DFT results

gaseous SeMe(NHtBu), name: (tert-butylamido)(methyl)selenium by ωB97M-V//ωB97X-D3(BJ) (remark: not checked against measurements; the ion is at best metastable) => adiabatic ionization energy 7.31 eV, adiabatic electron affinity (the anion is in loosely held pieces) -0.05 eV, anion vertical detachment energy (the anion is in loosely held pieces) 2.21 eV
gaseous SbCl(OSiMe3), name: chloro(trimethylsiloxo)antimony by ωB97M-V//ωB97X-D3(BJ) (remark: not checked against measurements) => adiabatic ionization energy 7.45 eV
gaseous Zn(NMe2), name: (dimethylamido)zinc by PBE0-D3(BJ)//ωB97X-D3(BJ) (remark: not checked against measurements; the ion is at best metastable) => adiabatic ionization energy 7.14 eV
gaseous WCl5(NHtBu), name: (tert-butylamido)pentachlorotungsten by B2GP-PLYP-D3(BJ)//ωB97X-D3(BJ) (remark: not checked against measurements; the ion is at best metastable) => adiabatic ionization energy 8.84 eV
gaseous V(NtBu)F3, name: (tert-butylimido)trifluorovanadium by PBE0-D3(BJ)//ωB97X-D3(BJ) (remark: not checked against measurements; the double hybrid and the other functionals disagree; the ion is at best metastable) => adiabatic ionization energy 9.77 eV
gaseous Cr(CO)4(N2), name: tetracarbonyl(dinitrogen)chromium by r²SCAN-D4//ωB97X-D3(BJ) (remark: not checked against measurements; the double hybrid and the other functionals disagree; a ground state's spin is unsure) => adiabatic ionization energy 8.21 eV
gaseous Cu(acac)(C2Me2), name: (acetylacetonato)(2-butyne)copper by PBE0-D3(BJ)//ωB97X-D3(BJ) (remark: not checked against measurements; the double hybrid and the other functionals disagree) => adiabatic ionization energy 7.06 eV
gaseous Mo(CO)5(NMe3), name: pentacarbonyl(trimethylamine)molybdenum by ωB97M-V//ωB97X-D3(BJ) (remark: not checked against measurements; far from the other functionals) => adiabatic ionization energy 7.03 eV
gaseous Co(EtCp)F, name: (ethylcyclopentadienyl)fluorocobalt by PBE0-D3(BJ)//ωB97X-D3(BJ) (remark: not checked against measurements; a ground state's spin is unsure) => adiabatic ionization energy 8.03 eV
gaseous BMe2(NHMe2), name: (dimethylamine)dimethylboron by ωB97M-V//ωB97X-D3(BJ) (remark: not checked against measurements) => adiabatic ionization energy 4.12 eV
gaseous BMe2(NC4H8), name: dimethyl(pyrrolidino)borane by B2GP-PLYP-D3(BJ)//ωB97X-D3(BJ) (remark: not checked against measurements) => adiabatic ionization energy 8.17 eV
gaseous VCl2(NiPr2), name: dichloro(diisopropylamido)vanadium by ωB97M-V//ωB97X-D3(BJ) (remark: not checked against measurements; a ground state's spin is unsure) => adiabatic ionization energy (the cation is rearranged) 7.89 eV
gaseous Co(SiH3)(CO)3, name: tricarbonyl(silyl)cobalt by B2GP-PLYP-D3(BJ)//ωB97X-D3(BJ) (remark: not checked against measurements; the double hybrid and the other functionals disagree; spin-contaminated) => adiabatic ionization energy (the cation is rearranged) 9.20 eV, adiabatic electron affinity (the anion is rearranged) 0.61 eV, anion vertical detachment energy (the anion is rearranged) 1.45 eV
gaseous Mn(NH2)(CO)3, name: amidotricarbonylmanganese by r²SCAN-D4//ωB97X-D3(BJ) (remark: not checked against measurements; a ground state's spin is unsure) => adiabatic ionization energy 8.31 eV
gaseous AsCl(NiPr2), name: chloro(diisopropylamido)arsenic by ωB97M-V//ωB97X-D3(BJ) (remark: not checked against measurements) => adiabatic ionization energy 6.58 eV
gaseous SbH2(NiPr2), name: (diisopropylamido)dihydridoantimony by PBE0-D3(BJ)//ωB97X-D3(BJ) (remark: not checked against measurements; the ion is at best metastable) => adiabatic ionization energy 7.03 eV, adiabatic electron affinity -0.16 eV, anion vertical detachment energy 1.18 eV
gaseous TiCl3(dmp), name: trichloro(3-dimethylaminopropyl)titanium by B2GP-PLYP-D3(BJ)//ωB97X-D3(BJ) (remark: not checked against measurements; the ion is at best metastable) => adiabatic ionization energy 7.95 eV
gaseous Ni(allyl)(hfac), name: (allyl)(hexafluoroacetylacetonato)nickel by B2GP-PLYP-D3(BJ)//ωB97X-D3(BJ) (remark: not checked against measurements) => adiabatic ionization energy (the cation is rearranged) 8.24 eV, vertical electron affinity 0.67 eV, adiabatic electron affinity 1.15 eV, anion vertical detachment energy 1.41 eV
gaseous SbCl2(OiPr), name: dichloro(isopropoxo)antimony by B2GP-PLYP-D3(BJ)//ωB97X-D3(BJ) (remark: not checked against measurements; the ion is at best metastable) => adiabatic ionization energy 9.60 eV
gaseous Ga(NH2)(NHtBu)2, name: amidobis(tert-butylamido)gallium by ωB97M-V//ωB97X-D3(BJ) (remark: not checked against measurements) => adiabatic ionization energy 7.60 eV
gaseous SMe, name: methanethiyl radical by ωB97M-V//ωB97X-D3(BJ) (remark: not checked against measurements) => adiabatic ionization energy (the cation is rearranged) 7.86 eV